1. tetragonal Ga2IrLi (space group I4/mmm, no. 139), neutral Li vacancy, (001) biaxial strain ε = +1.5%, 32-atom cell, relative to the pure elements: PBEsol defect formation energy 0.7 eV
2. monoclinic Bi2GaSbTe6 (space group Cm, no. 8): r2SCAN density of states within about 0.4 eV of the Fermi level 0.297 states/eV per atom
3. orthorhombic PdPtSi2 (space group Pmn21, no. 31): r2SCAN lattice constant a 3.564 Å, lattice constant b 5.579 Å, lattice constant c 6.014 Å
4. SnWO4 (space group I41md), (110) surface, 4.8 Å film: PBEsol electron affinity 2.8 eV